formula; space group; method; remark; specific surface energy [J/m²]
NdO6RuSr2 (10-1); #7; r2SCAN; may be polar; 1.13